DFT results

Within r²SCAN+rVV10, a shorted KNbO3-based FeCAP (P4mm phase, (001) orientation) with Au(001) electrodes (16 cation planes, NbO2/KO terminated (bottom/top), fcc Au electrodes strained to the film, abrupt monodomain model, P pointing toward the top interface, planes counted from the interface P points away from) (remark: not checked against measurements) is found to have an average cation Bader charge in cation layer 1 of 2.76 e, an average cation Bader charge in cation layer 2 of 0.84 e, an average cation Bader charge in cation layer 3 of 2.84 e, an average cation Bader charge in cation layer 4 of 0.84 e, an average cation Bader charge in cation layer 5 of 2.84 e and an average cation Bader charge in cation layer 6 of 0.84 e.

An O atom (neighbours Ga at 1.84 Å (which has 4 O), Zn at 1.93 Å (4 O), Zn at 2.12 Å (4 O), Zn at 2.20 Å (4 O)) in non-crystalline Ga-Zn oxide of metal composition Ga:Zn = 1:1 (defect-free quenched configuration #8, spectral broadening 1 eV, measured ZnO peak used as the energy calibration standard) was studied in r²SCAN with a full core hole (remark: such values missed their lab check; a learned potential made the glass), where its onset energy of the oxygen K-edge NEXAFS spectrum at the 0.25 Mb level equals 532.55 eV, its centre of gravity of the oxygen K-edge X-ray absorption spectrum over 528–548 eV equals 538.55 eV, its X-ray absorption peak energy E_p (O K edge, 1st of 2 peaks) equals 534.9 eV and its O K-edge absorption peak energy (2nd of 2 peaks) equals 544.0 eV.

Within LAK on r²SCAN geometries, a Zn atom (bonded to 4 O at 1.91 to 2.06 Å) (the 2nd highest in coupling of 3 such) in amorphous Ga-Zn oxide (Ga:Zn = 1:2) (defect-free, quenched sample 4) (remark: such values missed their lab check; a learned potential made the glass) is found to have a zinc-67 quadrupolar coupling C_Q of -13.9 MHz.

Within r²SCAN on HSE06 geometries, the (Si_C + F_i) complex in 4H-carborundum (4H polytype, charge 0, spin 1/2, on the hexagonal site of C, about Cs symmetry, nucleus: Si with 4 C at 1.88 to 1.89 Å, 4.84 Å from the atom with the most spin) (remark: this charge is never the stable one) is found to have a N↑ − N↓ in the atom's Voronoi cell of 0.017 electrons.

Within r²SCAN on r²SCAN+rVV10 geometries, a surface Al atom (bonded to 3 N, and to Cl of the adsorbate; 1.7 Å below the adsorbate-free surface's top heavy atom; one of 3 alike) beside intact adsorbed SiCl4 on AlN(0001), with three F for every four top Al atoms (coverage 1.00 per nm²) (remark: the slab has an unscreened polarization field; at best metastable, as a reacted form is lower; a bond of the surface opens) is found to have an initial-state Bader charge of Al (no core hole) of 2.39 e, a final-state Bader charge of Al, including the core-hole charge of 2.61 e and a max–min spread in initial-state Al 2p3/2 chemical shifts among like atoms of 0.09 eV.

Within BEEF-vdW on rev-vdW-DF2 geometries, an ordered monolayer of the amine C10H6F17N (R-NH2 → RNH2*, R = 1H,1H,2H,2H-perfluorodecyl) on bare CoSi2(111), ending in a Si-Co-Si trilayer (2.73 molecules per nm², 1 per cell) (remark: this kind of calculation missed its lab check; such changes were mostly too negative) is found to have a work function change upon coating of -1.49 eV.

Within PBEsol at r²SCAN's lattice, N on P's site next to Si on In's site in zinc-blende InP (space group F-43m) (charge +1, C3v symmetry, local vibrational mode: the 3rd highest of 6) (remark: may lie within the host's longitudinal optical band) is found to have a harmonic wavenumber for a supercell of 64 lattice sites with single-k-point sampling of 341 cm⁻¹.

Within PBE0-D3(BJ)/SMD//B3LYP-D4, the aqueous oxidation of the Si-Ge bond of Si(OH)-Ge at a corner of a ten-atom cage cut from silicon and capped with H, as on a (111) face, with Si elsewhere (a cluster model of SiGe) by H2O2 (reactants plus 3 explicit H2O, etchant conc. 1 M, multistep oxidative route) (remark: this method missed its lab check) is found to have a G(reactant complex) − G(separated reactants) at 25 °C of 15.0 kJ mol⁻¹, a Gibbs free energy of the first intermediate (adduct) relative to the separated reactants at 25 °C of 73.6 kJ mol⁻¹, a relative Gibbs energy of TS2 (hydrogen transfer, 25 °C, separated reactants as zero) of 76.6 kJ mol⁻¹, a G(INT2, adduct) − G(separated reactants) at 25 °C of 72.3 kJ mol⁻¹, a Gibbs energy of the third transition state relative to the separated reactants (Ge-O forms, Si-Ge breaks, O-O breaks and 3 H transfers, 25 °C) of 83.1 kJ/mol and a free energy of the product complex with respect to the isolated reactants at 25 °C of -397.1 kJ mol⁻¹.

the fourth transition state in the aqueous oxidation of the In-N bond of InCl2(H2O)-NH2 (a cluster model of InN) by Br2 (3 further explicit waters, etchant at 1 mol/L, multistep oxidation; at this point: In-N breaks) was studied in ωB97M-V/SMD//B3LYP-D4, where its Wiberg bond order between the central In and the leaving N equals 0.07, its IAO partial charge of the central In equals 1.14 e and its IAO charge on the leaving N equals -0.70 e.

Within r²SCAN+rVV10, the reaction Al(py)* + pyridine(g) → Al(py)2* (py = pyridine) at a top Al atom (originally bonded to 5 F) on non-crystalline AlF3 (surface area of 1.39 nm² per cell) (remark: not checked against measurements; a state may be metastable; one site of one small amorphous model) is found to have a reaction energy of the ligand's uptake of -1.68 eV.

Within DD-r²SCAN, the (Cl_O + V_Al) complex in α-aluminum(III) oxide (energetically preferred configuration in each charge state) (remark: the supercell may bias an open shell's anisotropy; not checked against measurements) is found to have a lowest of the three principal elastic dipole components, charge -1, Fermi level pinned to the VBM (positive = lattice dilation) of 11.4 eV, a middle eigenvalue of the elastic dipole tensor, charge state -1, E_F at the valence band maximum (positive for lattice expansion) of 15.5 eV and a P_max(q = -1, E_F = E_VBM), largest eigenvalue of the elastic dipole tensor (positive = expansion) of 24.2 eV.

Within HSE06 on r²SCAN+rVV10 geometries, t-Hf0.5Zr0.5O2:Ho (P42/nmc) with 18.8% Ho on the cation sublattice and 4.69% charge-compensating V_O on the O sublattice (zero stress, one Hf13Zr13Ho6O61 special quasirandom structure (SQS)) (remark: not checked against measurements; the polar phase is strongly distorted; a more distorted form of the stress-free polar phase is lower; the tetragonal cell is distorted, and is tetragonal only on average; nearer to cubic than to tetragonal; 4f levels left out) is found to have a HOMO energy relative to the polar Pca2_1 phase, anion-aligned of -0.02 eV and a lowest unoccupied level relative to that of the polar Pca21 phase, aligned at the anions of 0.24 eV.

A C atom (in CH2O; bonded to 2 H and O, and to 2 Ta of the surface) of the adsorbed product of the step OMe* → H2C=O* + H* (earlier: OMe is adsorbed alone) on bare (110)-oriented tantalum surface (coverage 0.81 × 10¹⁴ cm⁻²) was studied in PBEsol ΔSCF on r²SCAN+rVV10 geometries (remark: the product may have lower forms), where its binding energy of the C 1s photoemission line (zero at the Fermi level, calibrated using one measured line) equals 285.36 eV.

Within GGA-PBEsol, B3-type Zn0.67Mg0.33O:Ge with cation-site occupancies of 4.17% Ge and 4.17% compensating vacancies (zero stress, one Zn28Mg16Ge2O48 special quasirandom structure (SQS)) (remark: the same calculation in HSE06 missed its lab check) is found to have a calculated VBM–CBM gap (counting any defect levels) of 1.00 eV.

A surface C atom (bonded to 3 H, and to C of the adsorbate; 1.0 Å below the adsorbate-free surface's top heavy atom) beside reacted CH2 (turned into C2H5 (with CH3 from the slab, on Si)) on α-cristobalite SiO2(101) with 2.4 OSiMe3 and 2.4 OH per nm² (coverage 0.61 per nm²) was studied in r²SCAN on r²SCAN+rVV10 geometries (remark: one of several forms of this termination; other products may be lower), where its initial-state Bader charge of C (no core hole) equals 0.01 e and its final-state Bader charge of C, including the core-hole charge equals -1.08 e.

An ordered monolayer of the phosphonic acid C6H7O3P (R-PO(OH)2 → RPO3* + H2, R = phenyl) on bare (111)-oriented iridium surface was studied in rev-vdW-DF2 (remark: this kind of calculation missed its lab check), where its packing density with the lowest energy per molecule among 3.93, 4.49 and 5.24 equals 5.24 molecules/nm².

The 18 Ga atoms in amorphous In-Ga-Zn oxide (In:Ga:Zn = 2:1:1) (defect-free, quenched sample 8) was studied in r²SCAN (remark: not checked against measurements; a learned potential made the glass), where its initial-state σ(ΔE_B) of Ga 1s across atoms equals 0.28 eV, its minimum initial-state Ga 1s binding energy shift relative to the mean equals -0.48 eV and its ΔBE_max(Ga 1s) (initial-state approximation, referenced to the site average) equals 0.43 eV.

O vacancy with 2 added F atoms near the monoclinic HfO2(001)/amorphous SiO2 interface (0.5 Å inside the m-HfO2 layer, measured from interface 2) was studied in r²SCAN (remark: one site in one model; includes a wider rearrangement of the stack; not checked against measurements), where its −ΔE for the capture of 2 free F atoms, with q = 0 before and after capture equals 12.96 eV, its binding energy (positive if bound) relative to 2 free F atoms (Fermi level at the VBM of monoclinic HfO2) equals 7.88 eV, its binding energy (positive if bound) relative to 2 free F atoms (Fermi level at mid-gap of monoclinic HfO2) equals 12.47 eV and its binding energy (positive if bound) relative to 2 free F atoms (Fermi level at the CBM of monoclinic HfO2) equals 12.76 eV.

Within r²SCAN+rVV10//rev-vdW-DF2, Rh(CF3C(O)CC(CF3)O)(CO)2(ads) → Rh(CO)2(ads) + CF3C(O)CC(CF3)O(ads) on Rh(211) (remark: this method puts whole depositions too far uphill; the slab's lower magnetic state isn't used) is found to have a reaction energy relative to isolated adsorbed species, without coadsorbate interactions of -0.29 eV.

The (Li_Ga + Si_Ga) complex in β-gallium sesquioxide (charge -1, at a 4-fold site of Ga and a 6-fold site of Ga, C1 symmetry, local vibrational mode: the 3rd highest of 4, mainly a stretch of O-Si) was studied in r²SCAN (remark: its lab check passed, but had no case like this), where its wave number within the harmonic approximation equals 860 cm⁻¹, its harmonic vibrational frequency with silicon-30 substituted for the defect's silicon-28 atom equals 853 cm⁻¹ and its harmonic LVM frequency with one ¹⁶O located 1.65 Å from the defect Si replaced by ¹⁸O equals 839 cm⁻¹.

C substituting for an outer N atom in free-standing monolayer WSi2N4 was studied in dielectric-dependent range-separated hybrid r²SCAN (remark: a shallow level, mostly set by the cell's size; depends on the cell's size; such values missed their lab check), where its (−1/0) defect level above the top of the valence band equals 0.81 eV, its (−1/0) defect level below the bottom of the conduction band equals 2.45 eV and its charge-state transition energy E(0/-1) on the absolute vacuum scale equals -4.98 eV.

Within GGA-PBEsol, a single Nb adatom on monolayer MoSe2 (remark: the same calculation in r2SCAN+rVV10 missed its lab check on metal adatoms; a closer site of lower spin may have been missed) is found to have an E_b of the adatom relative to the free atom (negative = bound) of -2.690 eV.

F at a subsurface interstitial site of W(100) (1.2 F/nm², most stable site at depth ≤ 2.15 Å) was studied in BEEF-vdW on rescaled rev-vdW-DF2 geometries (remark: the same calculation in rev-vdW-DF2 missed its lab check on pure metals), where its formation energy of absorbed fluorine from HF(g) with ½ H2(g) as byproduct (negative means exothermic) equals 4.96 eV and its relative energy vs. surface F equals 6.76 eV.

Within rev-vdW-DF2 on r²SCAN+rVV10 geometries, the reaction Si-O + H2 → Si-H + H-O of one molecule with one Si-O bond in non-crystalline Zn2SiO4 (search over bonds of this kind, lowest result) (remark: the same calculation in r2SCAN+rVV10 missed its lab check on reaction energies; a learned potential made the glass; the search is unsure in glasses with a metal; reducing the cations instead may be far more favourable) is found to have a reaction energy ΔE referenced to the isolated molecule and the bare glass, negative if favorable of 0.28 eV.

Within optB88-vdW//rev-vdW-DF2, the reaction CuI* + H* → Cu* + HI* on Al/Cu-terminated θ-CuAl2(101) (remark: the same calculation in rev-vdW-DF2 missed its lab check; only an estimate, as no saddle converged) is found to have an activation barrier with respect to the separately adsorbed reactants of 1.67 eV.

The 11 O atoms (those within 4 Å of the defect) at an O vacancy holding one H (charge +1; as H on metal; the missing O was bonded to 1 In and 2 Ga; nearest metals Ga at 1.6 Å, Ga at 2.8 Å, In at 2.8 Å, In at 2.9 Å and Zn at 3.2 Å) in non-crystalline In–Ga–Zn oxide with [In]:[Ga]:[Zn] = 1:2:1 was studied in r²SCAN (remark: not checked against measurements; a learned potential made the glass; without the cell's charged background, about 0.2 eV higher per unit of positive charge), where its average defect-induced change in the initial-state O 1s binding energy of the same atoms equals 0.06 eV.

Within GGA-PBEsol, Al_5 cluster on the clean RuO2(110) surface (most stable structure located, not reacted with the substrate) (remark: the same calculation in r2SCAN+rVV10 missed its lab check; a larger cell may hold a lower, longer shape; rests on an intact structure that is metastable against reacting with the surface; the slab's magnetism may be an artefact; the flat form isn't level) is found to have an average adatom–adatom binding energy per atom of the cluster, isolated-adatom reference (positive = attractive) of 0.22 eV, a reaction energy for cluster(N) → cluster(N−1) + isolated adatom, all adsorbed of -0.01 eV, an energy per atom relative to the bulk metal of -0.96 eV, a mean adsorption energy per atom relative to free atoms (positive = exothermic) of 4.77 eV and a fragmentation energy, N → 3 + 2 atoms, both fragments adsorbed of -0.73 eV.

Within r²SCAN molecular dynamics, a recoiling Ga atom in GaN (gallium mononitride) (space group P63mc, no. 186) (hexagonal wurtzite lattice, struck atom bound to 4 nitrogen atoms, cell of 192 atoms at 0 K, knocked in the [-0.73 1 -0.27 -0.28] direction, 43° from heading straight for a bonded atom, initial line of flight missing the nitrogen atom 3.6 Å ahead by 1.0 Å) (remark: not checked against measurements; the damage is inferred, as a replacement chain ran right across the periodic cell) is found to have a displacement threshold T_d for residual damage of any type of 59.0 eV and a minimum recoil energy to create a vacancy–interstitial pair of either the recoiling atom or another atom of 59.0 eV.

neutral aqueous hydrolysis of SiF3–OSiH3 (a cluster mimicking SiO2) at the Si–O bond (in neat water with 4 additional explicit waters, associative route) was studied in ωB97M-V/SMD//B3LYP-D4 (remark: this method missed its lab check; the change with temperature is unreliable), where its effective activation Gibbs energy at 80 °C (maximum rise above the lowest preceding minimum, reactants included) equals 41.8 kJ mol⁻¹, its log10 of the pseudo-first-order Eyring rate constant per bond in s⁻¹ at 80 °C in pure water equals 6.7, its effective activation Gibbs energy at 160 °C (maximum rise above the lowest preceding minimum, reactants included) equals 55.5 kJ mol⁻¹ and its log10 of the pseudo-first-order Eyring rate constant per bond in s⁻¹ at 160 °C in pure water equals 6.3.

WSe2, 6 layers, AbA CaC AbA BcB CaC AbA stacking (stacking sequence read from the bottom up, capital letters denote anions) was studied in r²SCAN+rVV10 (remark: not checked against measurements), where its contribution of layer 5 from the bottom to the conduction band minimum equals 4 % and its contribution of layer 6 from the bottom to the conduction band minimum equals 1 %.

Within PBEsol at r²SCAN's lattice, the (P_Si + V_Si) complex in zircon-type ZrSiO4 (Cs-symmetric defect, net charge 0) is found to have a mean separation of the defect's phosphorus atom from 4 neighbouring oxygen atoms of 1.551 Å and an oxygen–oxygen bond distance in the defect centre of 1.312 Å.

A Ga atom (bonded to 5 O; 1.92 Å from the defect) at an O vacancy (charge +2; the missing O was bonded to 3 Ga; nearest metals Ga at 1.9 Å, Ga at 2.2 Å, Ga at 2.3 Å, Ga at 3.0 Å and Ga at 3.5 Å) in non-crystalline Ga-Zn oxide of metal composition Ga:Zn = 5:1 was studied in r²SCAN (remark: such values missed their lab check; a learned potential made the glass; the sign means little, as η is near 1), where its gallium-71 quadrupolar coupling C_Q equals 15.0 MHz and its quadrupolar asymmetry parameter η_Q equals 0.99.